First-principles data

C11H10AuCl4N (P-1), 197Au Mössbauer spectrum by r²SCAN+rVV10 => quadrupole splitting (Au) 0.35 mm/s, field gradient Vzz (Au) 2.87 ×10²¹ V/m², field gradient's asymmetry (Au) 0.94
AgCdInS3 (Cm, #8), Mn-for-In substitution, under the most favorable growth conditions for the defect by r²SCAN+rVV10 with HSE06 band edges => formation energy with Fermi level in mid gap 0.45 eV
AlMnW (I4mm, #107) by r2SCAN meta-GGA => sizes of spin moments (with spin-orbit coupling, Mn) 0.56 μB
Ca2TiO4 (Pnma), interstitial Ca, in the growth that favours it most by r²SCAN with HSE06 band edges (remark: further charges may be stable) => formation energy with Fermi level in mid gap -0.38 eV
Cu5GaPt2 (Pbam, #55) by r2SCAN meta-GGA => field gradient Vzz (Pt) -7.75 ×10²¹ V/m², field gradient's asymmetry (Pt) 0.31
Fe2Pt (Immm, #71) by r²SCAN with spin–orbit coupling => orbital moments (spins along a, Fe) 0.056 μB, orbital moments (spins along c, Fe) 0.054 μB, orbital moments (spins along c, Pt) 0.091 μB
F2O6S2Zn (P-3, #147), 300 K by r²SCAN+rVV10 => lattice thermal conductivity (a) 2.5 W/(m K), lattice thermal conductivity (b) 2.5 W/(m K), lattice thermal conductivity (c) 0.83 W/(m K)
Mn3MoSc2 (C2/m, #12) by r²SCAN with spin–orbit coupling => orbital moments (spins along [1 0 −0.04], Sc) -0.002 μB, orbital moments (spins along [1 0 −0.04], Mo) 0.009 μB, orbital moments (spins along [0.33 0 1], Sc) -0.001 μB, orbital moments (spins along [0.33 0 1], Mo) 0.005 μB
C-type O3Sc2, Ru interstitial, under the most favorable growth conditions for the defect by r²SCAN with HSE06 band edges (remark: further charges may be stable) => formation energy with Fermi level at valence band top (charge +2) -2.22 eV, formation energy with Fermi level at valence band top (charge +1) 1.68 eV
Ge2O7ScY (C2, #5), 300 K by r2SCAN meta-GGA => lattice thermal conductivity 3.1 W/(m K), isotopically pure lattice thermal conductivity 3.2 W/(m K), lattice thermal conductivity in 100 nm grains 2.6 W/(m K), lattice thermal diffusivity 1.3 mm²/s, heat capacity weighted anharmonic linewidth percent of frequency 3.0
Ba5PSb2 (Pnma, #62) by r²SCAN+rVV10 => electrons per atom (filled shells, Ba 5p) 6.0, band centre from the valence band top (filled shells, Ba 5p) -14.22 eV, electrons per atom (filled shells, Sb 5s) 1.8, band centre from the valence band top (filled shells, Sb 5s) -8.54 eV, electrons per atom (filled shells, Sb 5p) 5.0, band centre from the valence band top (filled shells, Sb 5p) -1.75 eV
Cr2Mg2O7 (C2/m, #12) by r²SCAN+U shifted to the HSE06 gap => refractive index at 589 nm 1.52
AuCa3N (Pnma, #62), 197Au Mössbauer spectrum by r2SCAN meta-GGA => quadrupole splitting (Au) 0.37 mm/s, field gradient Vzz (Au) 3.11 ×10²¹ V/m², field gradient's asymmetry (Au) 0.86
Cu2HgSSe3Si (Cm, #8), F-for-Se substitution, Wyckoff site 2a, x = 0.64, y = 0, z = 0.21 by HSE06 hybrid DFT (remark: further charges may be stable) => transition level above valence band (+1/-1) 0.98 eV, transition level below conduction band (+1/-1) 0.10 eV
AuCuMnZn (F-43m, #216) by r2SCAN meta-GGA => universal anisotropy index 76
Br8Rb2Zr (C2/m, #12) by r²SCAN+rVV10 shifted to the HSE06 gap => computed onset above band gap 0.51 eV
FeZnGe4 (I4/mcm) by r²SCAN with spin–orbit coupling => orbital moments (spins along c, Fe) 0.034 μB, orbital moments (spins along a, Fe) 0.035 μB
LaMnRhSi2 (I-4m2) by r²SCAN with spin–orbit coupling => magnetic anisotropy constant 0.0038 MJ/m³, magnetic anisotropy energy 0.0021 meV per magnetic atom
FeScZr2 (Immm, #71) by r²SCAN with spin–orbit coupling => orbital moments (spins along c, Zr) -0.011 μB, orbital moments (spins along c, Fe) 0.033 μB, orbital moments (spins along b, Zr) -0.007 μB
Cl6IrNaSr (P-31c, #163), 193Ir Mössbauer spectrum by r²SCAN+rVV10 => quadrupole splitting (Ir) -0.07 mm/s, field gradient Vzz (Ir) -0.44 ×10²¹ V/m², field gradient's asymmetry (Ir) 0.00
CuAl2-type FeZr2 by r²SCAN with spin–orbit coupling => orbital moments (spins along c, Zr) -0.007 μB, orbital moments (spins along c, Fe) 0.042 μB, orbital moments (spins along a, Fe) 0.042 μB
Ag3Cl8Os (C222, #21) by r²SCAN+rVV10 => field gradient Vzz (Os) -5.98 ×10²¹ V/m², field gradient's asymmetry (Os) 0.17, quadrupole coupling size (Os) 124 MHz, highest NQR line (Os) 62.5 MHz
ZrFe5B2 (Immm) by r²SCAN with spin–orbit coupling => orbital moments (spins along a, Zr) -0.020 μB, orbital moments (spins along a, B) -0.003 μB, orbital moments (spins along c, Zr) -0.020 μB, orbital moments (spins along c, B) -0.003 μB
MoS8W3 (P-6m2, #187) by r²SCAN with spin–orbit coupling (remark: The undoped crystal's own electrons and holes change the coefficient by 10 μV/K or more up to 10¹⁸ per cm³ at 900 K, and the second set's often at heavier doping and lower temperature too. Those values hang on the gap, and on giving electrons and holes the same relaxation time. r2SCAN usually makes a gap too narrow) => undoped Seebeck coefficient (c, 600 K) 473 μV/K, undoped Seebeck coefficient (c, 900 K) 302 μV/K
TiFe14Al (Cmmm) by r²SCAN with spin–orbit coupling => magnetic anisotropy constant 0.22 MJ/m³, magnetic anisotropy energy 0.019 meV per magnetic atom, magnetic anisotropy field 0.27 T, magnetic hardness parameter 0.26, bound on the energy product 384 kJ/m³
FeNi12Sb3 (P4/mmm, #123) by r²SCAN with spin–orbit coupling => orbital moments (spins along c, Fe) 0.052 μB, orbital moments (spins along a, Fe) 0.053 μB
Sc2Se3 (C2/m) by HSE06 with spin–orbit coupling => undoped Seebeck coefficient (third, 600 K) 60 μV/K
As2BaCrPd (I-4m2, #119) by r²SCAN with spin–orbit coupling => magnetic anisotropy constant 0.69 MJ/m³, magnetic anisotropy energy 0.49 meV per magnetic atom
AlFeSc2 (P4/mmm, #123) by r2SCAN meta-GGA (remark: metallic, and in good metals electrons carry most of the heat) => longitudinal sound speed 5.64 km/s, transverse sound speed 3.06 km/s, mean sound speed 3.42 km/s, Debye temperature 388 K, minimum lattice thermal conductivity 0.95 W/(m K)
AsNbO5 (P4/n, #85), F-for-O substitution, growth environment most conducive to this defect, lattice site 2c (0.25, 0.25, 0.73) by r²SCAN with HSE06 band edges (remark: further charges may be stable) => formation energy with Fermi level in mid gap -0.54 eV
high-temperature La2O6W, W-on-La antisite defect, site multiplicity 4, Wyckoff letter b, coordinates 0.16, 0.01, 0.51 by HSE06 hybrid DFT (remark: further charges may be stable) => transition level above valence band (+2/+1) 3.41 eV, transition level below conduction band (+2/+1) 0.93 eV
NiTi3S6 (P-31c) by r²SCAN with spin–orbit coupling => magnetic anisotropy constant 0.012 MJ/m³, magnetic anisotropy energy 0.012 meV per magnetic atom